DFT results

Crystal & Symmetry & Case & Method & Remark & Result \\
\hline
NdTeCl & P4/nmm & at 600 K & r2SCAN+rVV10 & - & lattice contribution to the thermal conductivity 2.2 W m-1 K-1; isotopically pure lattice thermal conductivity 2.2 W m-1 K-1; lattice thermal conductivity including grain-boundary scattering (100 nm grains) 1.9 W m-1 K-1; lattice thermal diffusivity (D_lat) 1.4 mm²/s; volumetric heat capacity at constant volume 1.52 MJ/(m³ K); heat-capacity-weighted relative anharmonic linewidth (% of phonon frequency) 3.9 \\
Ca3Mn2Si3O12 & I4_1/a, tetragonal & - & r2SCAN+U & - & O c-axis RMS displacement at 298 K 0.077 Å; rms displacement of O perpendicular to c at 298 K 0.080 Å \\
La3Os2O10 & C2/m & - & r²SCAN & - & La a-axis RMS displacement at 298 K 0.081 Å; rms displacement of La along the b axis at 298 K 0.070 Å; La c-axis RMS displacement at 298 K 0.081 Å; Os a-axis RMS displacement at 298 K 0.058 Å; rms displacement of Os along the b axis at 298 K 0.056 Å; Os c-axis RMS displacement at 298 K 0.063 Å \\
Zn3InGaO6 & R3m, rhombohedral & for T = 300 K & r²SCAN & - & cubic anharmonicity of the forces at classical thermal amplitudes as a percentage of the harmonic term 19; percentage contribution of four-phonon processes to the scattering of heat-carrying phonons 7; wave-like tunneling share of κ_L in percent 1 \\
NaPr2(SO4)2F3 & C2/c, monoclinic & - & r²SCAN & - & S a-axis RMS displacement at 298 K 0.078 Å; rms displacement of S along the b axis at 298 K 0.068 Å; S c-axis RMS displacement at 298 K 0.074 Å; O a-axis RMS displacement at 298 K 0.109 Å; rms displacement of O along the b axis at 298 K 0.102 Å; O c-axis RMS displacement at 298 K 0.104 Å \\
Cu2MgSiTe3S & Cm, monoclinic & - & r2SCAN+rVV10 & - & distance to the convex hull 87 meV per atom; cohesive energy 3.61 eV atom⁻¹; density ρ 4.96 g/cm³; heat of formation with spin-orbit effects included -0.415 eV atom⁻¹ \\
MgMn2F6 & P4_2/mnm, tetragonal & - & r2SCAN+U and HSE06 & - & position of the strongest infrared absorption band 412 cm-1; band strength A of the most intense IR absorption 481 km/mol; total intensity of the IR-active modes 2325 km/mol; highest polar LO phonon frequency 546 cm-1 \\
BiAlO3 & P4mm, tetragonal & - & r²SCAN & has imaginary modes & high-frequency dielectric constant ε_∞ 5.22; refr. index 2.29; double refraction 0.309; sub-gap reflectivity R 0.153; high-frequency polarizability α_∞ 8.24 Å³ per formula unit; highest polar LO phonon frequency 781 cm-1 \\